Simulation summary

Task: estimate the PET-OMat-S (machine-learned potential) result for tetragonal MnMgSe2 (P-4m2) (biaxially strained by -1% in the (001) plane).
Answer: energy relative to the unstrained structure 0.677 meV/atom and average in-plane stress (tensile positive) -0.411 GPa